Formula, Space group, Case, Method, Remark, Result
zinc-blende InP, F-43m, "interstitial H, charge +1, no free-carrier scattering, 1e20 defects/cm³", r2SCAN + T-matrix and Boltzmann transport, "this method missed its lab check on dopants that give free carriers; the defect's scattering is probably a little low; rough, as an atom is too loosely held to be harmonic", average inverse phonon lifetime due to defects at 0.5 THz 0.24 ns⁻¹; average inverse phonon lifetime due to defects at 1 THz 14 ns⁻¹; average inverse phonon lifetime due to defects at 1.5 THz 79 ns⁻¹; average inverse phonon lifetime due to defects at 2 THz 44 ns⁻¹; average inverse phonon lifetime due to defects at 3 THz 37 ns⁻¹
alpha-Al2O3, R-3c, "F on O's site next to F on O's site, charge 0, atom: F with 2 Al at 1.74 to 1.82 Å, part of the defect", r2SCAN ΔSCF, "such values missed their lab check, which had only other elements", "F 1s BE shift referenced to the fluorine-on-oxygen defect with charge +1 -2.10 eV; F 1s BE shift due to initial-state effects, relative to the F-on-O defect at q = +1 -2.06 eV; final-state contribution to the F 1s core-level shift relative to F on the O site in charge state +1 -0.04 eV"